Simulation summary

With r²SCAN on r²SCAN+rVV10 geometries, we obtain for a surface Rh atom (bonded to 9 Rh, and to O of the adsorbate; 0.1 Å above the adsorbate-free surface's top heavy atom) beside intact adsorbed H2O2 on adsorbate-free Rh(111) (adsorption density 1.01 nm⁻²) (remark: at best metastable, as a reacted form is lower) a Bader charge of Rh (ground state) of 0.10 e and a Bader charge of Rh (with the core hole, counting its charge) of -0.02 e.
Calculations on hydrogen in an interstitial position in ordered Hf0.5Zr0.5O2 (space group Pc) (polar orthorhombic phase, Hf and Zr in alternate (001) planes, charge -1, C1 symmetry, local vibrational mode: the 2nd highest of 3) with RPBE at r²SCAN's lattice yield a harmonic wavenumber (96-site cell, one k-point) of 1294 cm-1.
With DFT-r2SCAN, we obtain for an O atom (bonded to 1 In, 1 Ga and 1 Zn; 2.89 Å from the defect) at an O vacancy (charge 0; the missing O was bonded to 1 In, 1 Ga and 2 Zn; nearest metals Zn at 1.6 Å, Ga at 1.8 Å, Zn at 1.8 Å, In at 2.9 Å and Zn at 3.4 Å) in amorphous phase of In-Ga-Zn-O with 2:1:2 cation stoichiometry (remark: such values missed their lab check; a learned potential made the glass) a quadrupole coupling C_Q of ¹⁷O of 4.94 MHz and a field-gradient asymmetry η of 0.36.
With RPBE//rev-vdW-DF2, we obtain for the reaction MoHCp(CO)3(g) + 5 O2(g) → Mo(s) + 5 CO2(g) + 3 CO(g) + 3 H2(g) (remark: this method missed its lab check, putting depositions too far uphill) an electronic reaction energy of -17.54 eV, a reaction free energy with each gas at 1 bar (200 °C) of -21.00 eV, a reaction free energy with each gas at 1 bar (300 °C) of -21.62 eV and a reaction free energy with each gas at 1 bar (400 °C) of -22.25 eV.
Calculations on a primary knock-on carbon atom in carbon (C) (space group Fd-3m) (184-atom simulation box at 0 K, one trajectory at recoil energy 42.8 eV, 4 bonded C neighbours, knock-on along [-1 -0.32 -0.49] at 54° to the direction towards one of them, C atom 2.9 Å forward along the recoil axis and 0.4 Å off it) with r²SCAN molecular dynamics yield a potential energy over the perfect crystal's (at 2.15 fs) of 5.37 eV, a potential energy over the perfect crystal's (at 3.47 fs) of 10.36 eV, a potential energy over the perfect crystal's (at 4.88 fs) of 14.40 eV, a potential energy over the perfect crystal's (at 7.48 fs) of 21.15 eV, a potential energy over the perfect crystal's (at 11.21 fs) of 26.69 eV and a potential energy over the perfect crystal's (at 15.86 fs) of 26.33 eV.
With DFT-HSE06, we obtain for a silver substitutional on gallium in IGZO (InGaZnO4) (space group P2/m) (cation-ordered structure, lowest-energy configuration for each charge state) (remark: the supercell may bias an open shell's anisotropy; not checked against measurements) a slope of the formation energy with tensile biaxial strain in the (001) plane (charge +1, Fermi level at the valence band top) of -57 meV/% and a slope of the formation energy with tensile strain under uniaxial stress along [100] (charge +1, Fermi level at the valence band top) of 15 meV/%.
Calculations on the reaction GeH4(g) → GeH3* + H* (dissociative adsorption; GeH3 goes to the Ga rest atom and H to the Ga adatom) at an adatom and the nearest rest atom (bare Ga and bare Ga) on clean GaN(0001) surface with gallium adatoms in a (2×2) arrangement (1.05 nm² surface cell) with transition-state theory on r²SCAN+rVV10 (remark: this method missed its lab check on barriers) yield a log10 of the rate of crossing the barrier in s⁻¹ (from the gas at 1 Torr, per free site, 700 °C) of 3.5, a log10 of the rate of crossing the barrier in s⁻¹ (from the gas at 1 Torr, per free site, 900 °C) of 3.6, a log10 of the rate of crossing the barrier in s⁻¹ (from the gas at 1 Torr, per free site, 1100 °C) of 3.7, a log10 of the rate constant of crossing the barrier in s⁻¹ (from the adsorbed state, 700 °C) of 10.0, a log10 of the rate constant of crossing the barrier in s⁻¹ (from the adsorbed state, 900 °C) of 10.5 and a log10 of the rate constant of crossing the barrier in s⁻¹ (from the adsorbed state, 1100 °C) of 10.8.
With DFT-PBEsol, we obtain for the Σ3 (11-1)/(-1-15) asymmetric tilt grain boundary about [1-10] in IrAl (CsCl structure) (remark: not checked against measurements) a work of separation of 4.45 J/m².
With r²SCAN+rVV10, we obtain for the reaction Si-CH3 + HBr → Si-Br + CH4 of one molecule with one Si-CH3 bond in carbon-doped oxide (SiCOH) with two CH3 for every three Si (amorphous Si27C18O45H54 model) (at one 1.85 Å bond picked for a low product, with the attacked Si bonded to 3 O and 1 C, and the leaving C to 3 H and 1 Si at angles of 111°, 111° and 111° to the bond, in the product) (remark: the glass is a bond-switching model) a distance from the attacked Si to the molecule's Br of 2.22 Å.
Calculations on a pair of parallel-oriented MoSi2N4 septuple layers stacked AbBcBbA BcCaCcB from bottom to top (planes listed from the bottom, A/B/C for anions, doped via symmetric top and back gates, Fermi-Dirac smearing of 300 K, atomic coordinates frozen) with r²SCAN+rVV10 (remark: not checked against measurements) yield a share of the carriers on layer 1 from the bottom with 0.3×10¹³ electrons per cm² of 0.06, a share of the carriers on layer 2 from the bottom with 0.3×10¹³ electrons per cm² of 0.94, a share of the carriers on layer 1 from the bottom with 1×10¹³ electrons per cm² of 0.27, a share of the carriers on layer 2 from the bottom with 1×10¹³ electrons per cm² of 0.73, a share of the carriers on layer 1 from the bottom with 3×10¹³ electrons per cm² of 0.41 and a share of the carriers on layer 2 from the bottom with 3×10¹³ electrons per cm² of 0.59.
With harmonic transition-state theory on RPBE//rev-vdW-DF2, we obtain for CH3CH(ads) → CH2CH(ads) + H(ads) on Si-terminated Mo3Si(110) a log10 of the forward rate constant in s⁻¹ (200 °C) of 6.5, a log10 of the forward rate constant in s⁻¹ (300 °C) of 7.6, a log10 of the forward rate constant in s⁻¹ (400 °C) of 8.3 and a log10 of the backward rate constant in s⁻¹ (300 °C, per site at unit coverages) of 11.0.
Calculations on the ligand transfer F* + HCOOH → HCOO* + HF, which hands HCOO to a top Hf atom (originally bonded to 5 F and 3 O) on F-terminated m-HfO2(-111) (18.3 F nm⁻²) (1.31 nm² surface cell) with ωB97M-V//r²SCAN+rVV10 (remark: r2SCAN+rVV10 missed its lab check on barriers; the saddle may be that of another motion; the starting site has a lower form; the surface is metastable, as it has a lower form) yield an activation barrier (from the adsorbed state) of 1.28 eV, a transition-state energy (relative to the separated reactants) of 0.00 eV and a reverse barrier (from the adsorbed products) of 0.05 eV.
With DFT-r2SCAN, we obtain for an O atom (neighbours Ga at 1.81 Å (which has 4 O), In at 2.10 Å (6 O), In at 2.11 Å (6 O); 3.83 Å from the defect) at an O vacancy (charge +2; the missing O was bonded to 1 In and 2 Ga; nearest metals Ga at 1.8 Å, Ga at 2.2 Å, In at 2.7 Å, Ga at 3.5 Å and Ga at 3.5 Å) in non-crystalline In-Ga oxide of metal composition In:Ga = 1:2 (remark: not checked against measurements; a learned potential made the glass; includes a lasting rearrangement of the glass; without the cell's charged background, about 0.2 eV higher per unit of positive charge; with the core hole its sign may differ) an initial-state O 1s binding-energy shift (relative to its element's mean in the defect-free film) of -0.54 eV and an initial-state O 1s binding-energy shift (relative to the same atom without the defect) of -0.94 eV.
With DFT-PBEsol, we obtain for monoclinic P21/c ZrO2 with 18.8% cation-site La doping and 4.69% of O sites vacant for charge compensation (cell and ions relaxed to zero stress, single Zr26La6O61 SQS cell) (remark: not checked against measurements) a shortest edge of the pseudocubic cell of 5.236 Å, a middle edge of the pseudocubic cell of 5.285 Å and a longest edge of the pseudocubic cell of 5.361 Å.
With PBEsol + Boltzmann transport with a constant relaxation time, we obtain for Ca6Cu2Sn7 (space group C2/m) (crystal structure from r²SCAN, cell edges b, c, a in order of increasing length) (remark: the same calculation in r2SCAN missed its lab check on Hall coefficients for a constant mean free path; so anisotropic that a polycrystal's value can lie far from the mean) an ordinary weak-field Hall coefficient at 295 K (negative if electron-like) (averaged over directions) of 3.97 ×10⁻¹⁰ m³/C.
Calculations on gallium(III) oxide (Ga2O3) (space group C2/m) (β-Ga2O3 structure, b < c < a, β = 104°, (100)[001] shear, other stress components relaxed) with RPBE yield a true shear stress (at 18.4% shear strain) of 12.3 GPa and a true shear stress (at 18.8% shear strain) of 12.3 GPa.
With PBEsol + non-self-consistent spin-orbit coupling on rescaled r²SCAN geometries, we obtain for a freestanding [110]-oriented nanowire, 1.33 nm in diameter, of gold (Au) (space group Fm-3m) (longitudinal transport at 300 K, 23 atoms per period) (remark: not checked against measurements) a ballistic conductance (Fermi level shifted by -0.2 eV) of 16.9 G₀, a ballistic conductance (Fermi level shifted by -0.1 eV) of 16.7 G₀, a ballistic conductance (Fermi level shifted by +0.1 eV) of 14.5 G₀ and a ballistic conductance (Fermi level shifted by +0.2 eV) of 15.0 G₀.
Calculations on dissociative ionization of gas-phase AsFBr by electron impact to give AsBr⁺ + F + 2e⁻ with r²SCAN-D4//ωB97X-D3(BJ) (remark: not checked against measurements) yield a thermochemical threshold energy at 0 K of 13.18 eV.
With RPBE on r²SCAN geometries, we obtain for interstitial Mo in amorphous Ta50C25N25 (inserted into the largest voids, then relaxed, average over sites) (remark: not checked against measurements; a learned potential made the glass; the glass settled further at some sites) a solution energy (against bulk Mo) of 0.31 eV.
Calculations on the complex formation step NH3 + [Cr(H2O)6]³⁺ ⇌ [Cr(NH3)(H2O)5]³⁺ + H2O in aqueous medium with r²SCAN-D4/SMD//B3LYP-D4 with no outer waters (remark: the same calculation in ωB97M-V/SMD missed its lab check; the method's mean absolute error on like measurements is 8.8 log units) yield a log10 of the binding constant at 25 °C of 8.2.
Calculations on an isolated pair of neutral He atoms (lowest electronic state found, relative to the separate atoms) with scalar-relativistic Hartree-Fock (remark: the same calculation in r2SCAN missed its lab check on noble gases' repulsion below 80 eV) yield an interaction energy (2 Å apart) of 0.062 eV and an interaction energy (2.2 Å apart) of 0.025 eV.
With r²SCAN-D4/SMD//B3LYP-D4, we obtain for the aqueous cleavage of the Si-N bond of Si(NH2)2(OH)-NHSiH3 (a cluster model of silicon nitride) by acetic acid (3 further explicit waters, etchant at 1 mol/L, an alternative to the lowest path found, associative path) (remark: this method missed its lab check; ωB97M-V's Si-N barriers are far below those from measured etch rates) a Gibbs energy barrier at 25 °C (largest rise from the reactants or any minimum reached first) of 58.3 kJ/mol.
Calculations on one Xe atom in amorphous SiOCN with 11 at.% H (Si40O40N18C10H14 model) (guest in the most stable position of one cell, its centre 2.84 Å from the nearest atom of the empty glass, nearest guest–host pair Xe–H at 2.87 Å) with r²SCAN on r²SCAN+rVV10 geometries (remark: not checked against measurements; the glass is a bond-switching model) yield a solution energy (from the free gas, negative if bound) of 0.00 eV.
Calculations on the gas-phase electron-impact dissociative ionization e + Mg(NCO)2 → Mg(NCO)⁺ + NCO + 2e with CCSD(T)//ωB97X-D3(BJ) (remark: not checked against measurements) yield a thermochemical threshold energy at 0 K of 12.58 eV.
With HSE06+D3(BJ)//r²SCAN+rVV10, we obtain for copper cluster containing 4 atoms on alpha-cristobalite SiO2(101), single silanol density 4.9 per nm² (most stable structure located, not reacted with the substrate) (remark: the same calculation in r2SCAN+rVV10 missed its lab check; the flat form isn't level) a binding energy per atom against isolated adatoms (positive if bound) of 1.30 eV, a binding energy per atom against free atoms (positive if bound) of 1.72 eV and an energy to split into adsorbed clusters of 2 and 2 atoms of 0.75 eV.
With DFT-r2SCAN, we obtain for indium phosphide (InP) (space group F-43m) ((111)[11-2] shear with a fixed superimposed hydrostatic pressure of 4 GPa, other stresses relaxed to their hydrostatic values, stress and strain in excess of the hydrostatic preload) (remark: on a k-mesh that may miss the band edges) a calculated band gap (at 0% shear strain) of 1.32 eV, a calculated band gap (at 1.4% shear strain) of 1.28 eV, a calculated band gap (at 3.5% shear strain) of 1.22 eV, a calculated band gap (at 7% shear strain) of 1.12 eV, a calculated band gap (at 10.5% shear strain) of 1.03 eV and a calculated band gap (at 14% shear strain) of 0.95 eV.
With BEEF-vdW on rev-vdW-DF2 geometries, we obtain for an ordered monolayer of the carboxylic acid C12H24O3 (R-COOH → RCOO* + H*, R = 11-hydroxyundecyl, H* on a surface anion) on clean Cu2O(111) surface (4.84 molecules/nm², 3 per cell) (remark: this kind of calculation missed its lab check; such changes were mostly too negative; a non-stoichiometric surface may be more stable; not every molecule is bonded to the surface; protons moved, so the layer isn't quite the equation's product; includes a rearrangement of the surface) a change in work function on coating (the step in the vacuum level, with no band bending) of -0.89 eV.
With DFT-HSE06, we obtain for P on Se's site in free-standing monolayer SnSe (puckered) (remark: such sites, shapes and spins missed their lab check) a net spin moment (charge +1) of 0.0 μB, a distance from the P atom to its nearest neighbour, Se (charge +1) of 2.33 Å, a Bader charge of the P atom (charge +1) of -0.63 e, a net spin moment (charge -1) of 0.0 μB, a distance from the P atom to its nearest neighbour, Sn (charge -1) of 2.58 Å and a Bader charge of the P atom (charge -1) of -1.13 e.
Calculations on an O vacancy near the interface of SiO2 on 4H-SiC(11-20) (0.6 Å into the amorphous SiO2 from interface 1, at a site bonded to 2 Si, Fermi level at the VBM of 4H-SiC, against O2 molecules) with DFT-r2SCAN (remark: one site in one model; not checked against measurements) yield a formation energy (charge +2) of 5.62 eV, a formation energy (charge +1) of 5.04 eV and a formation energy (charge 0) of 4.96 eV.
Calculations on the surface step H2* + F* → HF* + H* over Si-terminated WSi2(112) (tetragonal phase) with harmonic transition-state theory on optB88-vdW//rev-vdW-DF2 (remark: the same calculation in rev-vdW-DF2 missed its lab check on barriers) yield a log10 of the forward rate constant in s⁻¹ (200 °C, per site at unit coverages) of -9.3, a log10 of the forward rate constant in s⁻¹ (300 °C, per site at unit coverages) of -6.2, a log10 of the forward rate constant in s⁻¹ (400 °C, per site at unit coverages) of -3.9 and a log10 of the backward rate constant in s⁻¹ (300 °C, per site at unit coverages) of 5.7.
Calculations on a C atom (bonded to 3 C and Y; one of 3 alike) of gaseous tris(methylcyclopentadienyl)yttrium (Y(MeCp)3) (free molecule) with HSE06 ΔSCF on r²SCAN+rVV10 geometries (remark: its lab check passed, but lacked some of these elements) yield a core-level C 1s binding energy (from the vacuum level, calibrated to one measured line) of 289.79 eV and a core-level C 1s binding-energy shift (relative to C bonded to 4 H in gaseous CH4) of -1.05 eV.
With r²SCAN+rVV10, we obtain for an isolated slab of 8 cation layers cleaved from bulk α-Al2O3 (corundum, R-3c) along the (0001) plane (2 adsorbed HF per face per 20 Å² surface unit cell, indices based on a 4.8 × 4.8 × 13.0 Å unit cell) (remark: not checked against measurements; sensitive to the arrangement of H) a mean bond length of H2O bound to 1 cation (at the face with the higher vacuum level) of 1.94 Å and a mean Bader charge of H2O bound to 1 cation (at the face with the higher vacuum level) of 0.00 e.